Computed values

Within PBE, Ga2MgN2 (R-3m, No. 166) is found to have a harmonic average of the effective mass of holes over crystal directions of 0.285 mₑ.
Ge3TiO8 (C2/m, No. 12) (in the unit cell of Ge3SiO8) was studied in PBE, where its harmonic average of the effective mass of holes over crystal directions equals 1.428 mₑ.